The etch step (*CH2)(*O)2SiF + HF(g) + H2O(g) → (*CH2)(*O)SiF2 + *OH + H2O(g) (HF breaking the Si-O back bond, with H2O as the proton's relay; CH2 in place of one of the site's O neighbours) on α-cristobalite SiO2(101) at a single-silanol coverage of 4.9 groups/nm² (1.63 nm² cell) was studied in HSE06-D3(BJ)//r2SCAN+rVV10 with a CCSD(T) cluster correction (remark: not checked against measurements), where its co-adsorption energy of the two reactant molecules (negative if bound) equals -1.18 eV, its ΣE(isolated products) − ΣE(isolated reactants) equals 0.28 eV and its energy of the adsorbed products relative to the separated reactants equals -0.18 eV.

The etch step (*Si)2(*SiH)SiF + HF(g) + HF(g) → (*Si)2SiF2 + *SiH2 + HF(g) (HF breaking the Si-Si dimer bond, with a second HF as the proton's relay) on (2×1) Si(100) with H on every dimer atom, one each (1.18 nm² cell) was studied in r2SCAN+rVV10 (remark: not checked against measurements), where its co-adsorption energy of both molecules before reaction (negative if bound) equals -0.73 eV and its E_rxn at the best site found, isolated reactants to isolated products equals -1.59 eV.